Simulation summary

Within r2SCAN, substitutional iridium on the silicon site in 4H-carborundum (lattice site of multiplicity 2 and Wyckoff letter b, bonded to 4 C, bond lengths averaging 1.89 Å) is found to have a closest iridium–carbon distance, charge state 0 of 2.01 angstrom, a distance of the Ir atom from the lattice site, charge 0 of 0.02 angstrom, a closest iridium–carbon distance, charge state -1 of 2.03 angstrom, a distance of the Ir atom from the lattice site, charge -1 of 0.03 angstrom, a closest iridium–carbon distance, charge state -2 of 2.08 angstrom and a distance of the Ir atom from the lattice site, charge -2 of 0.01 angstrom.